YPdIn in P6̄2m, (112̄1) surface, top layer 2 Pd, then 2 Y and, on the other side, top layer PdIn, then Y
functional: r2SCAN
mean surface energy: 1.14 J/m²
mean tensile surface stress averaged over directions: 1.1 N/m

TiRhPtIn in I-4m2, (101) surface, ending in Ti over Rh and, on the other side, ending in Pt over In
functional: r2SCAN
mean surface energy: 1.93 J/m²
mean tensile surface stress averaged over directions: 1.1 N/m

LaPdTl in P6̄2m, (112̄1) surface, top layer PdTl, then La and, on the other side, top layer 2 Pd, then 2 La
functional: r2SCAN
mean surface energy: 0.89 J/m²
mean tensile surface stress averaged over directions: 1.1 N/m

Pd3As in I-4, (101) surface, ending in As over Pd and Pd and, on the other side, ending in Pd over Pd and PdAs
functional: r2SCAN
mean surface energy: 1.28 J/m²
mean tensile surface stress averaged over directions: 2.0 N/m

Mg₂TiRh₅B₂ in P4/mbm, (210) surface, top layer RhB₂ (out of Rh₂B₂), then Rh and, on the other side, top layer Rh (out of Rh₂B₂), then Mg, Mg, TiRh₃, Mg, Mg, Rh₂B₂ and Rh
functional: r2SCAN
mean surface energy: 2.21 J/m²
mean tensile surface stress averaged over directions: 0.7 N/m

Ca₂PdPtSn₄ in Amm2, (001) surface, top layer Ca, then 2 Sn and Pd and, on the other side, top layer Ca, then 2 Sn and Pt
functional: r2SCAN
mean surface energy: 0.63 J/m²
mean tensile surface stress averaged over directions: 0.5 N/m

TiTa3N4 in Pm-3m, (211) surface, ending in Ta2N2 over TiTaN2 and, on the other side, ending in TiTaN2 over Ta2N2
functional: r2SCAN
mean surface energy: 1.89 J/m²
mean tensile surface stress averaged over directions: 1.0 N/m

LaCrSb3 in Pbcm, (110) surface, ending in Sb over Sb and La and, on the other side, ending in La over Sb, 2 Sb, Sb and La
functional: r²SCAN+rVV10
mean surface energy: 0.87 J/m²
mean tensile surface stress averaged over directions: 0.9 N/m

Co₇NiSi₁₆ in Fm3̄m, (110) surface, top layer Co₃NiSi₈, then Co₄Si₈ and, on the other side, top layer Co₄Si₈, then Co₃NiSi₈
functional: r2SCAN
mean surface energy: 1.92 J/m²
mean tensile surface stress averaged over directions: 2.4 N/m

Mn₃Ru₃ZnP₄ in P6̄m2, (0001) surface, top layer Mn₃P (out of Mn₃ZnP), then Ru₃P₃ and, on the other side, top layer Zn (out of Mn₃ZnP), then Ru₃P₃
functional: r2SCAN
mean surface energy: 1.50 J/m²
mean tensile surface stress averaged over directions: -1.7 N/m

BaIrZnGa2 in P4/mmm, (101) surface, ending in ZnGa over BaIrGa and, on the other side, ending in BaIrGa over ZnGa
functional: r2SCAN
mean surface energy: 1.08 J/m²
mean tensile surface stress averaged over directions: 1.0 N/m

Ta₂CoAl₃ in R3̄m, (0001) surface, top layer 3 Al, then Ta and, on the other side, top layer Ta, then Co
functional: r2SCAN
mean surface energy: 2.66 J/m²
mean tensile surface stress averaged over directions: 2.5 N/m

Cu3AsSe3S in Cm, (001) surface, ending in half a plane of Se over CuAs and, on the other side, ending in half a plane of Se over 2 Cu
functional: r2SCAN
mean surface energy: 0.45 J/m²
mean tensile surface stress averaged over directions: 0.5 N/m

BaPdSi₃ in I4mm, (001) surface, top layer half a layer of Ba, then Si and, on the other side, top layer half a layer of Ba, then Pd
functional: r2SCAN
mean surface energy: 0.92 J/m²
mean tensile surface stress averaged over directions: 0.5 N/m

La₂₁Mn₈Sn₇C₁₂ in Fm3̄m, (100) surface, top layer half a layer of C, then 4 La and, on the other side, top layer half a layer of C, then La₅Sn₅
functional: r2SCAN
mean surface energy: 0.92 J/m²
mean tensile surface stress averaged over directions: 0.6 N/m

BiCr₃(BO₃)₄ in R32, (112̄3) surface, top layer O (out of BO), then half a layer of O and Cr and, on the other side, top layer 2 O, then half a layer of O, B (out of BO) and 2 Cr
functional: r²SCAN+U
mean surface energy: 1.26 J/m²
filled surface states above valence top: 0.35 eV
empty surface states below conduction bottom: 1.19 eV
mean tensile surface stress averaged over directions: 0.7 N/m